Simulation summary

When Al4GeO8 (space group C2/m) is calculated with r2SCAN meta-GGA, the electron effective mass along the b axis is 0.37 m_0, the effective electron mass at 16° to the ab-plane normal is 0.47 m_0 and the electron effective mass me* at 16° from a is 0.52 m_0.